{"formula": "orthorhombic InAsS₃", "sg": "Cmc2₁", "xc": "r2SCAN+rVV10", "pressure derivative of the highest mode frequency [cm-1/GPa]": 3.6, "mode Grüneisen parameter γ of the highest optical phonon": 0.34, "γ_min for phonon modes with ω ≥ 50 cm-1": 0.19, "bulk modulus of elasticity [GPa]": 32}